Simulation summary

Crystal	Symmetry	Method	Result
Ga6ZnAg8	R-3	r2SCAN	field gradient Vzz (Zn) -5.78 ×10²¹ V/m²; field gradient's asymmetry (Zn) 0.00; quadrupole coupling size (Zn) 17.1 MHz; highest NQR line (Zn) 5.12 MHz; field gradient Vzz (Ga) -6.31 ×10²¹ V/m²; field gradient's asymmetry (Ga) 0.61
SnZnCuZr	Pmmm	r2SCAN	field gradient Vzz (Sn) 20.3 ×10²¹ V/m²; field gradient's asymmetry (Sn) 0.18
ordered Cs0.5Li0.5BBr4	R-3	r²SCAN+rVV10	field gradient Vzz (Cs) 1.57 ×10²¹ V/m²; field gradient's asymmetry (Cs) 0.00; quadrupole coupling size (Cs) 0.131 MHz; highest NQR line (Cs) 0.028 MHz; field gradient Vzz (Li) 0.00 ×10²¹ V/m²; field gradient Vzz (B) -0.123 ×10²¹ V/m²
GaZnAg2	P4/mmm	r2SCAN	field gradient Vzz (Ga) -2.02 ×10²¹ V/m²; field gradient's asymmetry (Ga) 0.00; quadrupole coupling size (Ga) 8.37 MHz; highest NQR line (Ga) 4.19 MHz
Ti3Nb2Ge4	Pnma	r2SCAN	field gradient Vzz (Nb) 3.15 ×10²¹ V/m²; field gradient's asymmetry (Nb) 0.53; quadrupole coupling size (Nb) 24.4 MHz; highest NQR line (Nb) 3.97 MHz
Co2SrBr6	C2/c	r²SCAN+U+rVV10	field gradient Vzz (Sr) -5.07 ×10²¹ V/m²; field gradient's asymmetry (Sr) 0.08; quadrupole coupling size (Sr) 37.4 MHz; highest NQR line (Sr) 6.23 MHz; field gradient Vzz (Co) 2.99 ×10²¹ V/m²; field gradient's asymmetry (Co) 0.41
Zn3ScCa2	Cmmm	r2SCAN	field gradient Vzz (Sc) 1.41 ×10²¹ V/m²; field gradient's asymmetry (Sc) 0.30; quadrupole coupling size (Sc) 7.51 MHz; highest NQR line (Sc) 1.59 MHz
BaPt2Si2	C2/c	r2SCAN	field gradient Vzz (Ba) -2.95 ×10²¹ V/m²; field gradient's asymmetry (Ba) 0.38; quadrupole coupling size (Ba) 16.8 MHz; highest NQR line (Ba) 8.61 MHz; field gradient Vzz (Si) -3.66 ×10²¹ V/m²; field gradient's asymmetry (Si) 0.72
ordered Sr0.5Ca0.5RuGe	P4mm	r2SCAN	field gradient Vzz (Sr) -3.79 ×10²¹ V/m²; field gradient's asymmetry (Sr) 0.00; quadrupole coupling size (Sr) 28.0 MHz; highest NQR line (Sr) 4.66 MHz; field gradient Vzz (Ca) -0.54 ×10²¹ V/m²; field gradient's asymmetry (Ca) 0.00
Pd2RhY4	R-3m	r2SCAN	field gradient Vzz (Rh) 0.79 ×10²¹ V/m²; field gradient's asymmetry (Rh) 0.00; field gradient Vzz (Pd) -3.14 ×10²¹ V/m²; field gradient's asymmetry (Pd) 0.00; quadrupole coupling size (Pd) 50.1 MHz; highest NQR line (Pd) 15.0 MHz
C8H10N4O4S	P-1	r²SCAN+rVV10	field gradient Vzz (S) 22.4 ×10²¹ V/m²; field gradient's asymmetry (S) 0.41; quadrupole coupling size (S) 37.6 MHz; highest NQR line (S) 19.3 MHz
C2H10AlN	P2_1/c	r²SCAN+rVV10	field gradient Vzz (N) -7.19 ×10²¹ V/m²; field gradient's asymmetry (N) 0.36; quadrupole coupling size (N) 3.56 MHz; highest NQR line (N) 2.99 MHz; field gradient Vzz (Al) 3.66 ×10²¹ V/m²; field gradient's asymmetry (Al) 0.76